First-principles data

At the r²SCAN level, Y6As3P2Se in C2/m shows an unscreened free-carrier plasma energy ħω_p of 3.36 eV, a minimum unscreened plasma energy over polarizations of 3.25 eV, an energy of the lowest-lying plasmon of 1.00 eV, a width of the transparency window above the plasmon of 0.45 eV, a solar absorptance of an opaque sample of 65 % and a luminous transmittance T_lum for a 10 nm thin film of 44 %.

According to r²SCAN, LiMnTeO6 in No. 149 has a magnetization of 0.24 T and a spin polarization at the Fermi level of 100 %.